Calculations on one zirconium atom on an unsupported InSe monolayer with one selenium vacancy on the upper side with r2SCAN+rVV10 (remark: not checked against measurements; from below, a trap on the path costs more to leave; leaving the opening costs more) yield an E$_{b}$(top→bottom) through the sheet, referenced to the landing site of 0.81 eV and a penetration barrier from below, relative to the landing site of 0.67 eV. Calculations on one Ca atom on a free-standing trigonal-prismatic (1H) MoTe$_{2}$ monolayer lacking one Te atom in the upper face and the Te atom directly beneath it with HSE06+rVV10 on r2SCAN+rVV10 geometries (remark: not checked against measurements; assumes that the spin changes freely; leaving the opening costs more) yield a barrier to cross the sheet from its landing position of 0.79 eV. Calculations on one Sc atom on free-standing monolayer 1H-WS2 with two neighbouring S vacancies in the upper face with HSE06+rVV10 on r2SCAN+rVV10 geometries (remark: not checked against measurements) yield an E$_{b}$(top→bottom) through the sheet, referenced to the landing site of 5.36 eV and a penetration barrier from below, relative to the landing site of 3.20 eV. Calculations on single Ca atom on Se-deficient freestanding monolayer 1T-PtSe$_{2}$, with a closest pair of Se atoms removed from the top and bottom surfaces with HSE06+rVV10 on r2SCAN+rVV10 geometries (remark: not checked against measurements; leaving the opening costs more) yield a barrier to cross the sheet from its landing position of 1.24 eV.